First-principles data

With r2SCAN+rVV10, we obtain for Hf$_3$SSe$_3$Te$_2$ in P3m1 a mean density of states in a window of roughly ±0.2 eV centred on E$_F$ of 0.161 states/eV per atom.
Calculations on Pt$_2$SnTiS$_8$ in P2/m with HSE06 hybrid DFT (remark: doubtful: it includes the strain energy of another functional's geometry) yield a formation enthalpy of -0.66 eV per atom.
Calculations on CoSn2 in I4/mcm (+2% uniaxial strain along [100]) with r2SCAN meta-GGA yield a mean density of states in a window of roughly ±0.2 eV centred on E$_F$ of 0.447 states/eV per atom, a strain energy E$_s$ of 4.306 meV/atom and an applied uniaxial stress (σ > 0 for tension) of 3.904 GPa.
With r2SCAN meta-GGA, we obtain for lanthanum stannate (La$_2$Sn$_2$O$_7$) in Fd$\bar{3}$m (ε_[001] = -3%, uniaxial) an atomic volume of 13.9 Å3/atom.